When GaP (F-43m) is measured, the bulk modulus is 88.7 GPa (zincblende). 3C-GaP was studied in optB88-vdW, where its bulk modulus K equals 76 GPa. HfMoN2 (P-6m2) was studied in PET-OMat-S (machine-learned potential), where its bulk modulus K equals 250 GPa. Within SevenNet-l3i5 (machine-learned potential), PtSi5C5Sn (P3m1) is found to have a bulk modulus K of 180 GPa. LiAg2AsO4 (I-42m) was studied in SevenNet-l3i5 (machine-learned potential), where its bulk modulus K equals 64 GPa.